Calculated properties

## rhombohedral NaLa$_{2}$TaS$_{6}$ (space group R3, no. 146)
Hartree-Fock+SOC results
calculated band-gap energy: 8.64 eV